rev-vdW-DF2 predicts that the band of the wag of CH2 bonded to two C (mixed with the twist of CH2 bonded to two C; C-C stretch of CH2 bonded to two C; the lower in wavenumber of 2 such; one mode per cell) at the reacting site after the step Ru(chd)(CO)3 → Ru(chd)(CO)2* + CO (chd = 1,3-cyclohexadiene) on α-cristobalite SiO2(101) with 4.9 single silanols per nm² (1.6 nm² cell) (remark: not checked against measurements; the product may have lower forms) has an integrated IR absorption intensity per cell, polarised along the surface normal of 1.5 km/mol.